Computed values

According to LDA, Al2SnTe (I-42d) (remark: doubtful) has an electron band mass of 0.07 mₑ.